Computed values

We ran r²SCAN on RbTcF6 in R-3m (remark: doubtful: two programs disagree under PBEsol) and found that its lattice constant c is 7.544 Å and its average distance from Rb to its 12 nearest neighbors is 2.991 Å.

We ran r²SCAN on Y substituting for Ba (13-fold site) in Ba2LaRh in P4/nmm (1 in 16) (remark: doubtful: the cells may be in different spin or electronic states, so their differences needn't come from the stated change) and found that its lattice constant c is 20.01 Å and its change in average atomic volume is -0.719 %.